formula; space group; case; functional; remark; surface energy σ [J/m2]
ZrGe7O16 (110) surface; Immm; -; r²SCAN; -; 1.0
AcBr3 (11-20) surface; P6_3/m; -; r²SCAN+rVV10; -; 0.3
MgGeSb2 (101) surface; I-42d; -; r²SCAN+rVV10; -; 0.7
V4SiC3; P63/mmc; (10-10) surface; r²SCAN; -; 1.7
Mg15BeSnSi15As32 (101) surface; P1; -; r²SCAN; -; 0.8
Ti3Co4Be7Si (01-15) surface; R-3m; -; r²SCAN; -; 2.4
TaPd6Al (20-21) surface; P6_3/mmc; -; r²SCAN; -; 2.0
NaMoO3 (111) surface; Im-3; -; r²SCAN; -; 1.2
HfMo2 (210) surface; Fd-3m; -; r²SCAN; -; 3.0
CuPb2Sn; I4/mcm; (001) surface; r²SCAN; -; 0.2
Rb2BaAu4 (100) surface; I-42d; -; r²SCAN; perhaps lowered by a distortion; 0.3
Ba2Sb2O7 (100) surface; Imma; -; r²SCAN; -; 1.6
Pd2ZnSi (12-1) surface; P2_1; -; r²SCAN; -; 1.3
Cd3Te2S; P3m1; (01-14) surface; r²SCAN; -; 0.3
KB2C4N (001) surface; P1; -; r²SCAN+rVV10; -; 0.4
RbYTeSe; R3m; (10-14) surface; r²SCAN; -; 0.3